First-principles data

- Ba2Pt5Si in I4mm, #107, Pb_Si defect, sublattice concentration 1/4: rev-vdW-DF2 (remark: doubtful: it includes the strain energy of another functional's geometry) substitution energy 1.98 eV
- In3Ga2PAs4 in Cm, neutral Ga-on-As antisite (site 4 of 4), 30-atom cell, from the pure elements: DFT-LDA (remark: doubtful: it includes the strain energy of another functional's geometry) defect formation energy 1.72 eV